Compound; Space group; Theory; Volume per atom [Å³/atom]
La2Y4Se11; Pm, No. 6; DFT (r2SCAN); 25
LiBH4; F-43m, No. 216; r2SCAN+rVV10; 8